With PBE, we obtain for the (100) surface of Pd4ZnAl (Pmn21) (4.1 Å film) (remark: doubtful: it includes the strain energy of another functional's geometry) a surface energy σ of 1.39 J m-2.
With MACE-MPA-0 (machine-learned potential), we obtain for the (11-20) facet of RuIr (P-6m2) (t<sub>film</sub> = 5.4 Å) a surface energy σ of 3.18 J m-2.
With r2SCAN, we obtain for LaZnSbO (P4/nmm) a V/N of 21.4 Å3/atom.
With MACE-MPA-0 (machine-learned potential), we obtain for W on the Ti site (WTi) in ordered Zr<sub>0.5</sub>Ti<sub>0.5</sub>N (R-3m) (1/7 substitution) a substitution energy E<sub>sub</sub> of 2.90 eV.
Calculations on the (110) surface of SnGe (F-43m) (11.0 Å film, hydrogen-capped) with PBEsol yield an E<sub>vac</sub> − E<sub>CBM</sub> of 4.06 eV.
With MEAM (force field), we obtain for the (101) facet of PdNi<sub>2</sub> (I4/mmm) (t<sub>film</sub> = 10.3 Å) a surface energy σ of 1.81 J m-2.
With LDA, we obtain for Hf<sub>2</sub>ZrNb<sub>2</sub>S<sub>10</sub> (Cm) a near-Fermi-level density of states (DOS, window half-width ≈ 0.4 eV) of 0.311 states/eV per atom.
Calculations on a neutral vacant Ni site (VNi) in NiO (R-3m) (28-atom supercell) with PBEsol yield a net spin magnetization integrated over the cell of 0.000 μ_B and a largest on-site spin moment of 1.265 μ_B.
In the lab, SiC (hexagonal, P63mc) shows a mean surface energy of 3 J/m². Calculations on the (11-20) surface of SiC (R-3m) (4.6 Å film) with non-SCC DFTB (tight binding) yield a surface energy σ of 2.61 J m-2.
With PBE, we obtain for the (010) surface of In5GaAs6 (Cm) (19.4 Å film) an E<sub>vac</sub> − E<sub>CBM</sub> of 4.53 eV.
With PBEsol, we obtain for the (11-20) facet of WC-type TaN (t<sub>film</sub> = 7.3 Å) a surface energy σ of 3.45 J m-2.
Calculations on a free-standing 2D crystal of BiSbSTe<sub>2</sub> (R3m) (2-layer slab) with PBE+D3(BJ) yield an effective mass of electrons of 0.11 m_0.